Computed values

Al₈NP₇ (#115) was studied in GGA-PBEsol, where its hole effective mass mh* harmonically averaged over directions equals 0.492 m₀, its G_Hill equals 49.62 GPa, its polycrystalline Young's modulus (Hill) equals 126.6 GPa, its single-crystal elastic constant C11 equals 173.0 GPa and its single-crystal elastic constant C12 equals 39.00 GPa.

Within v2-sregTM, Cd₃MgSe₃Te (#156) is found to have a hole effective mass mh* harmonically averaged over directions of 0.323 m₀.